According to DFT-PBEsol, LiHg3 [P63/mmc] has a ρ<sub>el</sub>-ph (T = 300 K, lowest-resistivity direction) of 14.16 μΩ·cm, a resistivity anisotropy ρ<sub>max</sub>/ρ<sub>min</sub> of 1.29, a Ziman resistivity ρ<sub>e</sub>-ph at T = 77 K of 3.84 μΩ·cm, a temperature coefficient of the phonon-limited resistivity at 300 K of 0.34 % per K, an electron momentum relaxation time at 300 K (Drude model) of 6.1 fs and a plasma frequency (PBEsol) of 6.95 eV.